Computed values

At the DD-r2SCANH with spin-orbit coupling level, barium squarate [C2/m] shows a theoretical band-gap energy of 5.42 eV. According to r2SCAN, Os₃Sc₆Y [P4/mmm] has a theoretical band-gap energy of 0.00 eV. According to r2SCAN+rVV10, TiHfCCl₂ [P-3m1] has a theoretical band-gap energy of 0.00 eV. At the r2SCANh level, Be₄P₂Se [I-4m2] shows a theoretical band-gap energy of 1.84 eV. According to r2SCAN+rVV10, SnBaI [R-3m] has a theoretical band-gap energy of 0.00 eV. At the HSE06 level, BaTl₂O₄ [Pnma] shows a theoretical band-gap energy of 1.34 eV. At the r2SCAN level, PbHgMg [F-43m] shows a theoretical band-gap energy of 0.00 eV. According to LDA, PdAs6P [Pm-3m] has a theoretical band-gap energy of 0.00 eV. At the r2SCAN level, In₃Pd₄Mg [Im-3m] shows a theoretical band-gap energy of 0.00 eV. At the HSE06 level, Y₃O₄Br [R-3m] shows a theoretical band-gap energy of 4.79 eV. According to HSE06, Sn₄KP₃ [R-3m] has a theoretical band-gap energy of 0.00 eV. At the r2SCAN level, RhRu₂TcB₆ [P3m1] shows a theoretical band-gap energy of 0.00 eV. According to HSE06, MgPb₂TeO₆ [Fm-3m] has a theoretical band-gap energy of 4.14 eV. At the r2SCAN level, SrPo₆Te₂ [P2₁] shows a theoretical band-gap energy of 0.22 eV. At the r2SCAN level, ordered Mg₀.₇₅Hg₀.₂₅ [Pm-3m] shows a theoretical band-gap energy of 0.00 eV. Experimentally, Mg0.75Hg0.25 (hP8 (Na3As), P63/mmc) has a band gap of 0 eV (a metal, no gap). At the HSE06 level, PtFeP₄ [P2₁/c] shows a theoretical band-gap energy of 0.00 eV.